Calculated properties

marcasite FeS2 (Pnnm), -1.5% uniaxial strain along [001]; DFT-PBEsol; longest Fe–X distance (X = first-shell neighbor): 2.202 Å; mean lateral strain ε_lat: 0.368 %